DFT results

Within DFT-PBEsol, YCuSb2(100) [P4/nmm] is found to have a specific surface energy of 0.97 J/m^2.
chalcopyrite ZnGeP2(101) was studied in r2SCAN+rVV10, where its specific surface energy equals 1.09 J/m^2.